Formula	Space group	System	Functional	Remark	Result
clean Si(100)-p(2×2) with buckled dimers	-	C atom (bonded to 2 H, C and Ga; C-C 1.53 Å, C-Ga 2.00 Å; one of 2 alike) of intact adsorbed GaEt3, surface coverage 0.85 nm⁻²	PBEsol ΔSCF on r²SCAN+rVV10 geometries	not checked against measurements; at best metastable, as a reacted form is lower	core-level C 1s binding-energy shift (relative to C bonded to 2 H, C and Ga in gaseous GaEt3) -1.44 eV
a-InGaZnO$_{4}$ (low density, 5.53 g/cc)	-	O atom (neighbours Ga at 1.85 Å (which has 4 O), Zn at 1.92 Å (4 O), In at 2.14 Å (5 O), Zn at 2.42 Å (3 O); 2.54 Å from the defect) at an O vacancy (charge 0; the missing O was bonded to 1 Ga and 2 Zn; nearest metals Zn at 1.7 Å, Ga at 1.9 Å, Zn at 2.5 Å, Zn at 3.3 Å and Ga at 3.8 Å), 1 eV broadening applied, energy calibrant: measured ZnO peak	r²SCAN with a full core hole	such values missed their lab check; a learned potential made the glass; it may ionize in a larger cell	E$_{onset}$ (O K-edge, σ = 0.25 Mb) 532.24 eV; absorption-weighted mean photon energy ⟨E⟩ at the O K edge from 528 to 548 eV 538.43 eV; location of the 1st of 4 maxima in the O K-edge absorption cross-section 534.1 eV; hν at the 2nd of 4 O K-edge absorption maxima 535.3 eV; energy of the 3rd of 4 peaks in the O K-edge XAS spectrum 539.1 eV; X-ray absorption peak energy E$_{p}$ (O K edge, 4th of 4 peaks) 543.6 eV
cubic InP (indium phosphide)	F-43m	equitriaxial tensile stress state	DFT (r2SCAN)	-	deformation energy at mean linear strain ε$_{m}$ = 12% 469.4 meV/atom; deformation energy at mean linear strain ε$_{m}$ = 14% 597.5 meV/atom; deformation energy at mean linear strain ε$_{m}$ = 16% 730.4 meV/atom; deformation energy at mean linear strain ε$_{m}$ = 18% 866.0 meV/atom
silicon oxycarbide (amorphous, 9 at% C, 0 at% H, model formula Si$_{42}$C$_{10}$O$_{64}$)	-	one CH4 molecule, static, min.-energy site, 1 cell, d(center–nearest atom) = 3.49 Å in pristine glass, min. contact d(H···O) = 2.76 Å	r²SCAN+rVV10	the glass is a bond-switching model	7th highest harmonic eigenfrequency of the guest with the glass immobilised 1320 cm⁻¹; 8th highest harmonic eigenfrequency of the guest with the glass immobilised 1310 cm⁻¹; 9th highest harmonic eigenfrequency of the guest with the glass immobilised 1310 cm⁻¹; 10th highest harmonic eigenfrequency of the guest with the glass immobilised 180 cm⁻¹; 11th highest harmonic eigenfrequency of the guest with the glass immobilised 110 cm⁻¹; 12th highest harmonic eigenfrequency of the guest with the glass immobilised 90 cm⁻¹
a-InGaZnO (In:Ga:Zn = 2:1:1)	-	O atom (bonded to 4 In; 2.56 Å from the defect) at interstitial H (charge -1; as H on metal; nearest metals Ga at 1.9 Å, In at 2.0 Å, Zn at 2.5 Å, In at 3.0 Å and In at 3.1 Å)	HSE06 on r²SCAN geometries	such values missed their lab check; a learned potential made the glass; usually not the lowest form at this charge	¹⁷O quadrupolar coupling constant C_Q -1.32 MHz
non-crystalline In-Zn oxide of metal composition In:Zn = 5:1	-	O atom (of those within 4 Å) whose 1s level changes most at an O vacancy holding one H (charge +1)	HSE06 ΔSCF on r²SCAN geometries	not checked against measurements; a learned potential made the glass	1σ of the O 1s CLS (N = 6 sites) 0.34 eV
amorphous SrTiO$_{3}$ network	-	reaction Ti-O + H2O → Ti-OH + H-O of one molecule with one Ti-O bond, one site chosen for a low-lying TS, bond length 1.8 Å, attacked Ti neighbors: 5 O, leaving O neighbors: 1 Ti + 3 Sr, angles to the bond: 100°, 100°, 106°	r²SCAN on r²SCAN+rVV10 geometries	barely checked against measurements; a learned potential made the glass; other bonds change too; probably about 0.2 eV too low, to judge by coupled cluster on molecules; the search is unsure in glasses with a metal; includes the molecule's move from another atom, where it may react more easily; the attacked bond doesn't fully break; a higher saddle may lie on the way	activation energy relative to the molecule's lowest-energy state next to the bond 0.29 eV
a-InGaZnO (In:Ga:Zn = 1:3:2)	-	Ga atom (bonded to 4 O; 2.53 Å from the defect) at an O vacancy (charge +2; the missing O was bonded to 1 In, 1 Ga and 1 Zn; nearest metals In at 2.2 Å, Ga at 2.5 Å, Zn at 2.7 Å, Zn at 3.0 Å and Ga at 3.8 Å)	LAK on r²SCAN geometries	such values missed their lab check; a learned potential made the glass; includes a lasting rearrangement of the glass; the sign means little, as η is near 1	⁷¹Ga QCC (C_Q) 19.1 MHz
pristine W(110)	-	reaction C5H14NSi* + NH3 → SiMe3(NMe2) + NH2* at a full inhibitor layer of (dimethylamino)trimethylsilane (bound by SiMe3(NMe2) → SiC5H14N* + ½ H2; 2.0 per nm²), A = 1.48 nm², P = 10 Pa	transition-state theory on optB88-vdW//r²SCAN+rVV10	r2SCAN+rVV10 missed its lab check on layers' densities and losses	common logarithm of the rate coefficient for the reverse process (per second) at 250 °C -4.3; E$_{A}$ (Arrhenius) for volatile product desorption at 250 °C 0.88 eV; 250 °C desorption rate constant of the gaseous product, as log10(k/s⁻¹) 10.3; lg of the reactive collision probability at the surface at 250 °C -12.0
N vacancy near the interface of Si$_{3}$N$_{4}$ on polar Al$_{0.25}$Ga$_{0.75}$N surfaces	-	0.8 Å into Al$_{0.25}$Ga$_{0.75}$N from interface 2, N-face Al$_{0.25}$Ga$_{0.75}$N (000-1) / Si$_{3}$N$_{4}$, mixed 3 Ga, 1 Si coordination	HISS	one site in one model; a metastable level in HSE06; the same calculation in HSE06 missed its lab check	energy of the +3/+2 transition level relative to the valence-band edge of Al$_{0.25}$Ga$_{0.75}$N 1.40 eV; energy of the +2/+1 transition level relative to the valence-band edge of Al$_{0.25}$Ga$_{0.75}$N 0.88 eV
cubic Al-Sc compound Al$_{3}$Sc	Pm-3m	free-standing 1.89 nm thick (111) film, 8-atomic-layer slab, ordered H adsorption on the top side at a coverage of 3.5 × 10¹⁴ atoms/cm², conduction along [10-1] at 300 K	RPBE on rescaled r²SCAN geometries	not checked against measurements	ballistic Landauer conductance per unit width at μ − E$_{F}$ = -0.2 eV 9.88 G₀/nm; ballistic Landauer conductance per unit width at μ − E$_{F}$ = -0.1 eV 8.92 G₀/nm; ballistic Landauer conductance per unit width at μ − E$_{F}$ = +0.1 eV 8.88 G₀/nm; ballistic Landauer conductance per unit width at μ − E$_{F}$ = +0.2 eV 8.76 G₀/nm
[Cr(NO$_{3}$)(H$_{2}$O)$_{5}$]²⁺(aq)	-	octahedral, quartet, ligand bound by 1 O; ligand, in any protonation state: nitrate	B3LYP-D4/C-PCM with no outer waters	-	harmonic wavenumber of the highest-frequency mode 3784 cm⁻¹
bare Ru(0001)	-	reaction Ru(EtCp)(dmpd) → C14H19Ru* + H* (by C-H scission; Ru(EtCp)(dmpd) = (2,4-dimethylpentadienyl)(ethylcyclopentadienyl)ruthenium) at a full inhibitor layer of butylphosphonic acid (bound by BuPO3H2 → PC4H10O3* + ½ H2; 5.7 per nm²), less one molecule per cell,, 1.57 nm² cell	optB88-vdW//r²SCAN+rVV10	not checked against measurements; a higher saddle may lie on the way; an unconfirmed saddle; the reference layer relaxed to a lower form	E$_{TS}$ relative to the separated reactants 2.43 eV; ΔE‡ (from the adsorbed state) 3.19 eV; inhibitor-induced shift in transition-state energy (inhibited minus uninhibited surface, each at its best site) 3.48 eV
amorphous In-Ga oxide (In:Ga = 2:1)	-	In atom (bonded to 5 O and 1 H; to 6 O without the defect; 2.11 Å from the defect) at an O vacancy holding one H (charge +1; as H on metal; the missing O was bonded to 2 In and 1 Ga; nearest metals In at 2.0 Å, In at 2.1 Å, Ga at 2.8 Å, In at 3.1 Å and Ga at 3.2 Å)	DFT (r2SCAN)	not checked against measurements; a learned potential made the glass; includes a lasting rearrangement of the glass; without the cell's charged background, about 0.2 eV higher per unit of positive charge; with the core hole its sign may differ	In 1s XPS binding energy shift (initial-state approximation) referenced to the mean of all In sites in the defect-free film -0.23 eV; initial-state contribution to the In 1s binding energy shift, referenced to the same atom with no defect present 0.35 eV
ligand-exchange pathway from Rh(CH$_{2}$CHCH$_{2}$)$_{3}$ + AlH$_{3}$ to RhH(CH$_{2}$CHCH$_{2}$)$_{2}$ + AlH$_{2}$(CH$_{2}$CHCH$_{2}$) in the gas phase	-	-	r²SCAN-D4//ωB97X-D3(BJ)	not checked against measurements	ΔH$_{rxn}$ at 298 K -7.9 kJ/mol
amorphous SiO$_{2}$ with 4.1 OH/nm²	-	reaction O-H* + HfCl4 → O-HfCl3* + HCl at a full inhibitor layer of butylphosphonic acid (bound by BuPO3H2 + OH* → PC4H10O3* + H2O; 3.4 per nm²), in-plane cell area 1.45 nm²	r²SCAN+rVV10	an unconfirmed saddle; one patch of a glass that a learned potential made; the slab has a lower form	Bader charge of the reacting O atom at the transition state -1.53 e; Bader charge of the reacting H atom at the transition state 0.46 e; Bader charge of the reacting Hf atom at the transition state 2.56 e; Bader charge of the reacting Cl atom at the transition state -0.45 e
amorphous Si3N4 with 4.3 NH2 and 4.3 NH per nm²	-	full inhibitor layer of CF3COOH (bound by CF3COOH + NH2* → C2O2F3* + NH3), 1.16 nm² cell, 3.4 molecules per nm²	rev-vdW-DF2//r²SCAN+rVV10	r2SCAN+rVV10 missed its lab check on layers' densities and losses; one patch of a glass that a learned potential made; the slab has a lower form	average reaction energy per molecule -0.56 eV; re-adsorption reaction energy of the least strongly bound molecule -0.30 eV
O$_{2}$ adsorbed on the Rh(211) surface	-	-	RPBE//rev-vdW-DF2	the same calculation in rev-vdW-DF2 missed its lab check; some starts fell apart, so it may be short-lived	adsorption energy, with more negative values meaning stronger binding -1.64 eV; E$_{form}$ using H$_{2}$O gas and H$_{2}$ gas as references 3.08 eV
monoclinic HfO$_{2}$	-	silver interstitial (Ag$_{i}$), ground-state configuration in each charge state	DFT (r2SCAN)	not checked against measurements	relaxation volume ΔV$_{rel}$ of the +1 charge state, Fermi energy at the valence band edge 11.5 Å^3; relaxation volume at charge +1, Fermi level at the bottom of the conduction band 12.4 Å^3; strain derivative of the defect formation energy, dE_f/dε, for biaxial tension in the (001) plane, q = +1, E$_{F}$ at the VBM -168 meV/%; dE_f/dε (uniaxial stress ∥ [100], tensile ε > 0, q = +1, E$_{F}$ = E$_{VBM}$) -51 meV/%
wurtzite BeO	-	magnesium interstitial (Mg$_{i}$), best-case growth conditions for incorporation, μ_Mg = 0 eV with the elemental standard state as zero	r²SCAN with HSE06 band edges	a lower state may be missing; not checked against measurements	E$_{f}$(q = +2, E$_{F}$ = E$_{VBM}$) -3.68 eV; defect formation energy E^f for a mid-gap Fermi level 5.89 eV
2H-WSe2	P63/mmc	P on Se's site, 2H polytype, at the measured lattice, charge -1, atom: Se with 3 W at 2.52 Å, 3.3 Å from the defect	r²SCAN ΔSCF	such values missed their lab check, which had only other elements	ΔE$_{B}$(Se 3d) relative to the perfect crystal -0.44 eV; initial-state contribution to the Se 3d core-level shift relative to the perfect crystal -0.44 eV; ΔE$_{B}$(Se 3d) due to final-state effects (vs. the pristine host) 0.00 eV
0°-aligned ZrSe$_{2}$ bilayer with AbC-BcA stacking order	-	registry given bottom first, anions in caps	rev-vdW-DF2	not checked against measurements	rigid-layer shear mode frequency 9.1 cm⁻¹; interlayer breathing frequency ω$_{LB}$ in the rigid-layer model 31.0 cm⁻¹
3R-MoS$_{2}$	R3m	hydrogen replacing sulfur (H$_{S}$), substitutional site 3a, coordination number 3 with Mo ligands, mean bond length at the site 2.40 Å	G₀W₀@r²SCAN + r²SCAN+rVV10 relaxation energies	not converged with the cell's size; not checked against measurements	(+1/0) thermodynamic transition level above the valence band edge 0.21 eV
aqueous [Zr(C3H3O4)(OH)(H2O)5]²⁺	-	dodecahedral, singlet, ligand bound by 2 carboxyl O, protonated at carboxyl O; ligand, in any protonation state: malonate	ωB97M-V/SMD//B3LYP-D4 with no outer waters	-	minimum WBI of the Zr–O bonds to the ligand's carboxyl donor atoms 0.30; greatest Wiberg BO of any Zr–O(carboxy) bond 0.59; Zr–hydroxido Wiberg BO 0.93; smallest Zr–O(water) Wiberg bond index (WBI) 0.32; maximum Zr–OH₂ Wiberg bond index 0.36
gas-phase DEA reaction IrI(CO)₂ + e⁻ → Ir(CO)₂ + I⁻	-	-	PBE0-D3(BJ)//ωB97X-D3(BJ)	not checked against measurements	thermochemical threshold at 0 K -0.06 eV
bare (100)-oriented TiN surface	-	ordered monolayer of the amine C18H39N (R-NH2 → RNH2*, R = octadecyl)	r²SCAN+rVV10 on rev-vdW-DF2 geometries	not checked against measurements; a small difference, which magnifies errors	ΔE per added molecule (3.20 → 3.74 molecules/nm², ΔE < 0 favorable) -2.2 eV; ΔE per added molecule (3.74 → 4.48 molecules/nm², ΔE < 0 favorable) -2.1 eV
gas-phase dissociative ionization e⁻ + Co(CO)2(NO)(NCMe) → Co(CO)2(NO) + MeCN⁺ + 2 e⁻	-	NCMe: acetonitrile	r²SCAN-D4//ωB97X-D3(BJ)	not checked against measurements	thermochemical threshold at 0 K 12.84 eV
hexagonal HfB$_{2}$ (hafnium boride)	P6/mmm	dissolved Ru, chemical-potential range limited by precipitation of the pure elements or by vacancies forming spontaneously, without other compounds as competing phases	PBEsol on r²SCAN geometries	the same calculation in r2SCAN missed its lab check; may not be converged with the cell's size; this route is in doubt	activation energy for Hf-vacancy-mediated diffusion at equilibrium under Hf-rich conditions, referenced to the most stable site 10.13 eV; B-rich equilibrium activation enthalpy of diffusion via V_Hf, with its most stable site as the zero of energy 6.90 eV
Sn at the Σ13 (510)[001] STGB in bcc Mo	-	X_Mo substitutional at the GB, distance to GB plane 2.2 Å, one X atom per 0.76 nm²	DFT (r2SCAN)	this method missed its lab check	segregation energy relative to a substitutional site in bulk Mo (negative = favorable segregation) -0.69 eV
BH$_{2}$F adsorbed on the Ir(211) surface	-	-	detailed balance with unit sticking on optB88-vdW//rev-vdW-DF2	the same calculation in rev-vdW-DF2 missed its lab check on binding energies; a bond is so stretched that an adsorbate may be little more than its pieces; some starts fell apart, so it may be short-lived	common logarithm of the desorption rate coefficient k$_{des}$ in s⁻¹ at 200 °C 3.8; common logarithm of the desorption rate coefficient k$_{des}$ in s⁻¹ at 300 °C 6.0; common logarithm of the desorption rate coefficient k$_{des}$ in s⁻¹ at 400 °C 7.5
amorphous In-Ga-Zn oxide (In:Ga:Zn = 4:2:3)	-	O atom (neighbours Zn at 1.88 Å (which has 4 O), In at 2.05 Å (4 O), In at 2.17 Å (6 O); 2.76 Å from the defect) at interstitial H (charge -1; as H on metal; nearest metals In at 2.0 Å, In at 2.0 Å, In at 2.3 Å, Zn at 3.0 Å and Zn at 3.0 Å)	DFT (r2SCAN)	not checked against measurements; a learned potential made the glass; usually not the lowest form at this charge; includes a lasting rearrangement of the glass; without the cell's charged background, about 0.2 eV higher per unit of positive charge; with the core hole its sign may differ	O 1s XPS binding energy shift (initial-state approximation) referenced to the mean of all O sites in the defect-free film -0.62 eV; initial-state contribution to the O 1s binding energy shift, referenced to the same atom with no defect present -1.12 eV
gas-phase dissociative electron attachment e⁻ + Hf(EtCp)(NMe2) → Hf(EtCp)⁻ + NMe2	-	-	B2GP-PLYP-D3(BJ)//ωB97X-D3(BJ)	not checked against measurements; a ground state's spin is unsure; spin-contaminated	thermochemical threshold at 0 K 3.69 eV